Crystal & Symmetry & Theory & Volume per atom [Å3/atom] \\
\hline
calcium magnesium aluminum carbide CaMg2Al6C6 & P-31m & OFR2 & 12 \\